Computed values

MgAgSb (F-43m) by r2SCAN+rVV10 => minimum Ag–Sb interatomic distance 2.81 Å, minimum Mg–Ag interatomic distance 2.81 Å
Rb₂SiCl₆ (Fm-3m) by r2SCAN+rVV10 shifted to the HSE06 gap => energy at which direct absorption first reaches 10 per micrometre 8.05 eV, absorption coefficient at 589 nm from direct transitions 0.00 per μm, ideal PCE at 0.5 μm absorber thickness (direct transitions only) 0.0 %
Na₂CoO₃ (C2/m) by r2SCAN+U => calculated energy gap 1.44 eV
Li2CaPuS4 (I-4m2) by r2SCAN => m*_DOS (electrons) 19 m_e, effective conduction band density of states (300 K) 2.2e+21 cm⁻³, ΔE to next CB (same spin) 0.00 eV, hole effective mass mp* 4.2 m_e, hole DOS effective mass 5.1 m_e, effective DOS Nv (T = 300 K) 2.9e+20 cm⁻³
Hf₂Nb₂Ru (I4/mmm) by r2SCAN => Nb quadrupolar coupling constant CQ (absolute value) 34.3 MHz, maximum niobium nuclear quadrupole resonance (NQR) frequency 5.72 MHz, electric field gradient Vzz at Ru -4.71 ×10²¹ V/m², Ru-site field-gradient asymmetry parameter 0.00, Ru quadrupolar coupling constant CQ (absolute value) 52.4 MHz, maximum ruthenium nuclear quadrupole resonance (NQR) frequency 15.7 MHz
BaCuGaGe₂ (I-4m2) by r2SCAN => per-atom electron population of the occupied Ba(5p) states 5.9, centroid of the occupied Ba 5p PDOS (EF = 0) -13.71 eV, per-atom electron population of the occupied Cu(3d) states 9.8, centroid of the occupied Cu 3d PDOS (EF = 0) -3.04 eV, per-atom electron population of the occupied Ga(4s) states 1.2, centroid of the occupied Ga 4s PDOS (EF = 0) -6.82 eV
Ca₅Pd₄Au (P4/mmm) by r2SCAN => ε2^inter(3 eV) 4.7, ε2^inter(5 eV) 3.6
SrAu9Bi2 (R-3m) by r2SCAN => optical reflectivity R at 450 nm 51 %, optical reflectivity R at 550 nm 56 %, optical reflectivity R at 633 nm 56 %, optical reflectivity R at 650 nm 56 %
CaCr4(PO4)4 (P1) by r2SCAN+U => mh* along a 3.6 m_e
MgMn₂Si₄O₁₂ (C2) by r2SCAN+U => second-order elastic constant C46 -11.3 GPa
YMoN3 (P21/m) by r2SCAN => bulk-to-shear modulus ratio 2.63, longitudinal speed of sound 6.40 km/s, shear sound velocity 3.22 km/s, average sound velocity 3.61 km/s, Debye temperature 432 K, lower limit of lattice thermal conductivity 1.2 W m⁻¹ K⁻¹
LaPtGa (P63/mmc) by r2SCAN => resistivity–mean free path product along the worst axis 14.8 ×10⁻¹⁶ Ω m²
Cs₂Co₂PaO₆ (P2₁/m) by r2SCAN+U => per-atom electron population of the occupied Pa(5f) states 1.5, band center ε_5f − E_VBM of occupied Pa states -2.36 eV, per-atom electron population of the occupied O(2p) states 4.9, band center ε_2p − E_VBM of occupied O states -2.67 eV
PdAuIn₄ (P4/mmm) by r2SCAN => formation energy from the elements -0.40 eV per atom
Ta3Cr8Al (P3m1) by r2SCAN => DOS at EF with SOC 0.51 per eV per atom, cohesive energy with SOC 4.43 eV per atom
Zr₃Cu₄Ge₄ (Immm) by r2SCAN => minimum Cu–Ge interatomic distance 2.38 Å, minimum Zr–Ge interatomic distance 2.80 Å, minimum Zr–Cu interatomic distance 2.90 Å
Rb2MoF7 (Pmn21) by r2SCAN+U => Mo local moment 0.57 μ_B
Ca6GaAl (I4/mmm) by r2SCAN => ε2^inter(0.5 eV) 67, ε2^inter(0.75 eV) 43, ε2^inter(1 eV) 27, ε2^inter(1.25 eV) 17, ε2^inter(1.5 eV) 11, ε2^inter(2 eV) 5.1
ZrTi₄Ru₅ (P4/mmm) by r2SCAN => abs. cross section per particle volume (small sphere in water, 400–700 nm) 6.8 μm²/μm³, abs. cross section per particle volume (small sphere in water, 700–1350 nm) 3.2 μm²/μm³
Mg₃Cr₄(PO₄)₆ (P-1) by r2SCAN+U => second-order elastic constant C45 -1.9 GPa, second-order elastic constant C46 -2.4 GPa, second-order elastic constant C56 1.6 GPa
Y2AuZn7 (P-4m2) by r2SCAN => atomic volume 18.0 A^3/atom
AgAu₄Sn (C2/m) by r2SCAN => second-order elastic constant C11 159 GPa, second-order elastic constant C12 116 GPa, second-order elastic constant C13 95.7 GPa, second-order elastic constant C22 149 GPa, second-order elastic constant C23 102 GPa, second-order elastic constant C33 156 GPa
CaMnCl4 (P2/m) by r2SCAN+U+rVV10 => hole DOS effective mass 9.6 m_e, effective DOS Nv (T = 300 K) 7.5e+20 cm⁻³, splitting between the top valence band and the next same-spin band 0.00 eV
C₉H₁₅NO₄ (P-1) by HSE06 => calculated minimum direct band gap 5.14 eV, calculated band-gap energy (incl. SOC) 5.14 eV